ordered Hg0.4Zn0.6S0.4Te0.6 (Cm), neutral vacant S site (VS) (next to 4 Hg), simulation box of 30 atoms by LDA (remark: doubtful) => net spin magnetic moment per cell 0.171 Bohr magnetons, highest spin moment of any atom 0.013 Bohr magnetons
ZnTe (zinc telluride) (P6_3mc), (10-10) surface plane, film thickness 11.1 Å by LDA => ionisation energy 5.3 eV; vs measured: ZnTe (cubic): ionisation energy 5.76 eV (298 K, photoelectric threshold)